Simulation summary

Within PET-OMAD-S (machine-learned potential), MgSbAlTe4 in I-4 (remark: doubtful: the cell is unstable against strain in DFT) is found to have a C11 of 40.15 GPa, a C12 of 29.20 GPa, a C13 of 18.99 GPa, a C33 of 29.09 GPa and a C44 of -0.25 GPa.

Within PET-OMat-S (machine-learned potential), the magnesium scandium tungsten oxide Mg2ScWO6 in R3 (R3 ordering, 100% unlike pairs) is found to have a volume per atom of 11.3 Å³ per atom.

Within r²SCAN, the magnesium platinum oxide MgPtO3 in P6322 (remark: doubtful) is found to have a mh* (harmonic average over directions) of 2.700 m_0.

Ca2ScBiSn2O9 in Cmmm was studied in MACE-MPA-0 (machine-learned potential), where its volume per atom equals 13.6 Å³ per atom.

the vanadium molybdenum nitride VMo5N3 in P3m1 was studied in PBEsol, where its compression modulus equals 316 GPa.

Within MS1, Sc2BiSe in R3m is found to have a density of electronic states g(E) within roughly 0.2 eV on either side of the Fermi level of 0.607 states/eV per atom and an average electron speed at the Fermi level of 3.378 10⁵ m/s.

Within M06-SX, the chromium telluride CrTe5 in Cmcm is found to have a theoretical Eg of 0.00 eV.

Nb2AlC MAX phase was studied in optB86b-vdW, where its density of electronic states g(E) within roughly 0.2 eV on either side of the Fermi level equals 0.399 states/eV per atom.

the bismuth thallium fluoride BiTlF6 in Fm-3m (+2.4% uniaxial strain parallel to [001]) was studied in HLE17, where its theoretical minimum direct band gap equals 3.628 eV.

Within HSE06, ZnPb4S4Se in P1 is found to have a volume per atom of 26.3 Å³ per atom.

Within BLYP, intermetallic Mn7Ga in I4/mmm is found to have a density of electronic states g(E) within roughly 0.2 eV on either side of the Fermi level of 1.355 states/eV per atom, a DOS spin polarization near EF of 33.85 % and a maximum atom-resolved spin moment of 2.256 μ_B.

the beryllium sodium fluoride BeNa2F4 in I-42m was studied in HSE06, where its theoretical minimum direct band gap equals 9.399 eV.

Within rev-vdW-DF2, Pt3S2Se2Te2 in P3m1 (remark: doubtful: the k-mesh, or the interpolation on it, may be too coarse) is found to have a density of electronic states g(E) within roughly 0.2 eV on either side of the Fermi level of 0.324 states/eV per atom.

Within r²SCAN, L12 FePt3 in Pm-3m (remark: not the ground state) is found to have a lattice parameter a of 3.891 Å, a crystallographic density Dx of 18.07 g/cm^3, a mean nearest-neighbour (NN) spacing of 2.751 Å, a shortest Pt–neighbor distance in the first coordination shell of 2.751 Å and a d_max from Pt to its first coordination shell of 2.751 Å. When it is measured, a = 3.866 Å (isoferroplatinum) and the density is 18.42 g/cm³ (isoferroplatinum, calculated from X-ray cell).

the palladium bismuth telluride Pd2BiTe in P-6m2 (+2.4% uniaxial strain parallel to [1-100]) was studied in PBEsol, where its volume per atom equals 21.7 Å³ per atom.

SnC2N2O2 in P-1 was studied in LAK (remark: doubtful: it includes the strain energy of another functional's geometry), where its formation energy per atom equals -0.61 eV/atom.